DFT results

* CF3 adsorbed on Ir(100): RPBE//rev-vdW-DF2 (remark: the same calculation in rev-vdW-DF2 missed its lab check) formation energy (against HF(g), CH4(g) and H2(g)) 2.83 eV